Compound & Case & Functional & Remark & Result \\
\hline
pyrrole adsorbed on Si(100)-(2×1), with one OH and one H on each dimer, and every OH on the same side of the row & coverage 0.85 per nm², intact & HSE06-D3//r²SCAN+rVV10 & not checked against measurements & binding energy to the surface (negative if bound) -0.64 eV \\
CH2CHOH adsorbed on Ir(111) & - & RPBE//rev-vdW-DF2 & the same calculation in rev-vdW-DF2 missed its lab check & ΔE$_{ads}$ (negative for stable adsorption) -0.44 eV; formation energy E$_f$ with respect to gaseous CH$_4$, H$_2$O and H$_2$ 2.72 eV \\
NH3 adsorbed on a free monolayer of MoS2 & coverage 0.72 per nm², intact & r²SCAN+rVV10 & not checked against measurements & binding energy to the surface (negative if bound) -0.17 eV \\
(3-aminopropyl)triethoxysilane adsorbed on TiN(111), with a full layer of NH in the places of the next N & coverage 0.68 per nm², intact & vdW-DF2 & not checked against measurements; an idealized termination & binding energy to the surface (negative if bound) -0.86 eV \\